hcp Gd (space group P63/mmc) | revPBE+D3 | elastic constant C33: 75.8 GPa | elastic constant C44: 21.3 GPa | elastic constant C66: 25.5 GPa; vs experiment: C33 = 71.23 GPa (single crystal, 300 K), C44 = 20.8 GPa (single crystal)
B2 AlNi (space group Pm-3m) | AM05 | elastic constant C33: 230 GPa | elastic constant C44: 130 GPa | elastic constant C66: 130 GPa; vs experiment: C44 = 112.1 GPa (B2)